Computed values

Crystal & Space group & System & observed & Functional & Remark & Result \\
\hline
AgPAsI(110) & No. 25 & 8.2 Å film & - & GGA-PBEsol & doubtful & density of electronic states g(E) within roughly 0.2 eV on either side of the Fermi level 0.164 states/eV per atom \\
Ag & - & (0001) film, about 7 Å thick & - & GGA-PBE & - & length of lattice vector a 2.917 Å; ⟨dNN⟩ 2.917 Å; separation of the outermost nuclei along the surface normal 4.787 Å \\
Y₄In₃Cu & No. 229 & - & - & r²SCAN & - & K0 66 GPa \\
Sr₂FeO₃Cl(100) & No. 129 & 9.7 Å film & - & MACE-MPA-0 (machine-learned potential) & not the ground state & γ_surf 0.79 J m-2 \\
NaLaO2 & R-3m & (11-20) surface, 7.2 Å film & - & PBE+D3(BJ) & - & γ_surf 1.28 J m-2 \\
Na3As-type Na₃P(0001) & - & 17.7 Å film & - & GGA-PBE & - & ⟨dNN⟩ 2.899 Å; vertical distance between the film's topmost and bottommost nuclei 16.11 Å; shortest interatomic distance 2.869 Å \\
PtSeTe & No. 156 & - & - & GGA-PBE & - & volume 23.6 Å³/atom \\
GeC & Imm2 & neutral H interstitial, 30-atom cell & - & r²SCAN & - & maximum host-atom displacement 0.192 Å \\
PbSnO₂ & No. 99 & two-dimensional structure, 1 layer & - & DFT-LDA & - & computed E_gap 2.75 eV \\
Co₂Pd(112̄0) & No. 164 & 3.8 Å film & - & DFT-LDA & - & vacuum work function 4.95 eV \\
ZrSeTe & No. 156 & - & - & PBE+D3(BJ) & - & volume 26.3 Å³/atom \\
MoNbS2Se2 & P-6m2 & - & - & PBE+D3(BJ) & - & length of lattice vector a 3.275 Å; c-axis length 12.33 Å \\
ordered CuMnAs₀.₅Sb₀.₅ & No. 99 & neutral vacant As site, 24-atom cell, from the pure elements & - & GGA-PBEsol & - & formation energy E_f 1.03 eV \\
YAuGe(112̄0) & No. 186 & 8.9 Å film & - & r²SCAN & - & E_vac − E_VBM 3.85 eV \\
RuCuAl4 & I422 & Zn substituting for Cu, 1 in 4 & - & GGA-PBEsol & - & substitutional energy 0.42 eV \\
MgPb₃O₄ & No. 99 & neutral vacant Pb site (site 1 of 3), 32-atom cell & - & HSE & - & computed largest energy gap near the Fermi level 2.271 eV; computed energy gap between occupied and unoccupied states 0.000 eV \\
Sc₃In₂GaN₆ & No. 5 & - & - & PET-OMat-S+D3(BJ) (machine-learned potential) & - & volume 11.5 Å³/atom \\
Mg₃STe₂(112̄0) & No. 156 & 10.9 Å film & - & GGA-PBEsol & - & E_vac − E_VBM 5.70 eV \\
AlBP2 & Pmc21 & - & - & GGA-PBEsol & - & density 2.637 g/cm³; ⟨dNN⟩ 2.079 Å; length of lattice vector a 3.456 Å; lattice parameter b 6.241 Å; c-axis length 5.824 Å; avg. distance from P to its 2 NNs 2.018 Å \\
InGaAlSb₃(100) & No. 44 & 8.9 Å film & - & HSE & - & E_vac − E_VBM 4.97 eV \\
In₃PAsSb & No. 8 & - & - & GGA-PBEsol & without LO-TO splitting & highest phonon wavenumber at q = 0 (without LO–TO splitting) 306 cm^-1 \\
TiCu(100) & No. 62 & 5.2 Å film & - & r²SCAN & - & density of electronic states g(E) within roughly 0.2 eV on either side of the Fermi level 1.390 states/eV per atom \\
tetragonal BiOCl & No. 129 & two-dimensional structure, 2 layers & bulk BiOCl (P4/nmm): smallest direct gap = 3.5 eV (298 K, optical absorption) & HSE06@PBE & - & computed lowest direct bandgap 4.310 eV \\
orthorhombic ZnSb(010) & No. 61 & 11.5 Å film & - & PET-OMAD-S (machine-learned potential) & - & γ_surf 0.42 J m-2 \\
MgAl₂SiO₆ & No. 164 & Au-for-Mg substitution, 1 in 4 & - & PBE+D3(BJ) & - & substitutional energy 8.74 eV \\
ordered ZnGa₀.₅Al₁.₅O₄ & No. 166 & - & - & GGA-PBE & - & me* 0.32 mₑ \\
Pt₃S₂Se₄(010) & No. 8 & 5.6 Å film & - & GGA-PBE & doubtful & density of electronic states g(E) within roughly 0.2 eV on either side of the Fermi level 0.340 states/eV per atom \\
Ba₂Mg(101) & No. 140 & 11.2 Å film & - & GGA-PBEsol & - & γ_surf 0.37 J m-2 \\
2H-GaSb(112̄0) & - & 10.8 Å film & GaSb (F-43m): electron affinity = 4.03 eV & PBEsol+D3 & - & EA 3.71 eV \\
GaAl₂Sb₃ & No. 156 & neutral vacant Al site (site 1 of 2), 24-atom cell, from the pure elements & - & GGA-PBE & doubtful: it includes the strain energy of another functional's geometry & formation energy E_f 1.86 eV \\
Cd3HgTe4 & P-43m & - & - & r²SCAN & - & heat of formation -0.47 eV/atom \\
NiAl7 & P-1 & neutral Al-on-Ni antisite, 32-atom cell & - & r²SCAN & - & density of electronic states g(E) within roughly 0.4 eV on either side of the Fermi level 0.392 states/eV per atom \\